Computed values

At the DFT-r2SCAN level, H_i migration in molybdenum mononitride (MoN) [Pnma] (highest saddle point along the three-dimensional migration path, H with 1 N in its first coordination shell) shows a minimum H-N distance of 1.30 angstrom, a shortest distance from H to any N site of the undistorted host lattice of 1.13 angstrom and a H jump distance of 0.95 angstrom.